DFT results

crystal & space group & case & theory & result \\
\hline
Al$_2$SbTe$_4$ & P4/nnc, tetragonal & evaluated at temperature T = 300 K & r2SCAN+rVV10 & frequency below which heat is carried in 100 nm grains (50%) 34 cm-1; frequency below which heat is carried in 100 nm grains (90%) 131 cm-1 \\
Pb$_2$OF$_2$ & P4$_2$/nmc, tetragonal & - & r2SCAN & rms displacement at 298 K (Pb, c) 0.107 Å; rms displacement at 298 K (Pb, perpendicular to c) 0.107 Å; rms displacement at 298 K (O, c) 0.097 Å; rms displacement at 298 K (O, perpendicular to c) 0.118 Å; rms displacement at 298 K (F, c) 0.156 Å; rms displacement at 298 K (F, perpendicular to c) 0.151 Å \\
Mg$_3$HgS$_4$ & P$\bar{4}$3m, cubic & - & r2SCAN & mean phonon frequency (Mg) 257 cm-1; mean phonon frequency (Hg) 58 cm-1; mean phonon frequency (S) 238 cm-1 \\
ZnO & P3m1 & - & r2SCAN & electron Frohlich coupling 0.722; electron polaron binding 51 meV; electron polaron mass 0.22 m_e; mean longitudinal polar phonon 70 meV \\
chalcopyrite GaAlN$_2$ & - & evaluated at temperature T = 600 K & r2SCAN & lattice thermal conductivity 40 W/(m K); isotopically pure lattice thermal conductivity 40 W/(m K); lattice thermal conductivity in 100 nm grains 18 W/(m K); lattice thermal diffusivity 12 mm²/s; isochoric heat capacity 3.36 MJ/(m³ K); heat capacity weighted anharmonic linewidth percent of frequency 0.76 \\
Ba$_2$Sn$_3$O$_8$ & C2/m, monoclinic & Ba 3d core level, reference: barium, in space group 229 & r2SCAN & binding energy from the valence band top 777.79 eV; binding energy shift -2.71 eV; initial state part of the shift -4.77 eV; screening part of the shift 2.06 eV \\
CdZn$_4$Se$_5$ & R3m, rhombohedral & - & r2SCAN & elastic constant (C11) 101 GPa; elastic constant (C12) 42.8 GPa; elastic constant (C13) 38.2 GPa; elastic constant (C33) 115 GPa; elastic constant (C44) 21.5 GPa; elastic constant (C14) -9.0 GPa \\
2H-YCuO$_2$ & P6$_3$/mmc, hexagonal & evaluated at temperature T = 300 K & r2SCAN & frequency below which heat is carried (50%) 52 cm-1; frequency below which heat is carried (90%) 137 cm-1 \\